DFT results

formula & space group & method & cell volume per atom [Å3/atom] \\
\hline
V2DyK2RbO8 & No. 164 & r²SCAN & 16.6 \\